Calculations on SrSi6 (space group Cmcm) with r2SCAN yield a resistivity ρa at T = 300 K of 8.9 μΩ cm, a ρ (I ∥ b) at 300 K of 100 μΩ cm and a resistivity parallel to c at 300 K of 80 μΩ cm. With PBEsol with spin–orbit coupling, we obtain for Ga1 Ir4 Mg1 Sc2 (space group No. 123) a resistivity ρa at T = 300 K of 8.1 μΩ cm and a resistivity parallel to c at 300 K of 8.8 μΩ cm. With PBEsol with spin–orbit coupling, we obtain for Nb2Sn (space group I4/mmm) a resistivity ρa at T = 300 K of 25 μΩ cm and a resistivity parallel to c at 300 K of 20 μΩ cm. With PBEsol with spin–orbit coupling, we obtain for Au1 Bi2 Pd1 (space group No. 164) a resistivity ρa at T = 300 K of 17 μΩ cm and a resistivity parallel to c at 300 K of 29 μΩ cm. With r2SCAN, we obtain for Ga1 Si3 Sr4 (space group No. 25) a resistivity ρa at T = 300 K of 30 μΩ cm, a ρ (I ∥ b) at 300 K of 30 μΩ cm and a resistivity parallel to c at 300 K of 1700 μΩ cm. With r2SCAN, we obtain for As1 Pd1 Sr1 (space group No. 194) a resistivity ρa at T = 300 K of 21 μΩ cm and a resistivity parallel to c at 300 K of 520 μΩ cm. Calculations on C2 Sb1 Se1 Zr4 (space group No. 187) with PBEsol with spin–orbit coupling yield a resistivity ρa at T = 300 K of 20 μΩ cm and a resistivity parallel to c at 300 K of 41 μΩ cm. With r2SCAN, we obtain for NiAs-type CuSn a resistivity ρa at T = 300 K of 5.4 μΩ cm and a resistivity parallel to c at 300 K of 7.2 μΩ cm. With r2SCAN, we obtain for Rh1 Sc1 Si2 (space group No. 62) a resistivity ρa at T = 300 K of 47 μΩ cm, a ρ (I ∥ b) at 300 K of 22 μΩ cm and a resistivity parallel to c at 300 K of 140 μΩ cm. Calculations on P1 V1 Zr1 (space group No. 62) with r2SCAN yield a resistivity ρa at T = 300 K of 40 μΩ cm, a ρ (I ∥ b) at 300 K of 49 μΩ cm and a resistivity parallel to c at 300 K of 40 μΩ cm. With r2SCAN, we obtain for P2 W1 (space group No. 36) a resistivity ρa at T = 300 K of 34 μΩ cm, a ρ (I ∥ b) at 300 K of 47 μΩ cm and a resistivity parallel to c at 300 K of 26 μΩ cm. With r2SCAN, we obtain for C14 Laves phase DyMg2 (space group P63/mmc) a resistivity ρa at T = 300 K of 46 μΩ cm and a resistivity parallel to c at 300 K of 54 μΩ cm. Calculations on cementite-type Pd3Si with r2SCAN yield a resistivity ρa at T = 300 K of 30 μΩ cm, a ρ (I ∥ b) at 300 K of 19 μΩ cm and a resistivity parallel to c at 300 K of 26 μΩ cm. Calculations on Al2 Pd1 Pt3 Y2 (space group No. 156) with r2SCAN yield a resistivity ρa at T = 300 K of 16 μΩ cm and a resistivity parallel to c at 300 K of 29 μΩ cm. Calculations on Ni2 V1 Zn1 (space group No. 123) with r2SCAN yield a resistivity ρa at T = 300 K of 15 μΩ cm and a resistivity parallel to c at 300 K of 9.9 μΩ cm. Calculations on Ir1 Si3 Y1 (space group No. 107) with PBEsol with spin–orbit coupling yield a resistivity ρa at T = 300 K of 28 μΩ cm and a resistivity parallel to c at 300 K of 26 μΩ cm.